DFT results

We ran DFT-r2SCAN on tetragonal TiNiAl2 (P4/mmm) and found that its V/N is 14 A^3/atom.
When tetragonal Ba2RuZn4 (I4/mmm) is calculated with DFT-r2SCAN, the V/N is 29 A^3/atom.
When tetragonal Sr2TiTaO6 (P4/mmm) is calculated with r2SCAN+U, the V/N is 13 A^3/atom.
When tetragonal TiCrRh6 (P4/mmm) is calculated with DFT-r2SCAN, the V/N is 14 A^3/atom.